Formula, Space group, Theory, Alloy formation enthalpy from the F4̄3m parent compounds MgCdGa₄O₈ and MgCdAl₄O₈ [meV per atom]
MgCdAlGa3O8, R3m, GGA-PBEsol, 3.581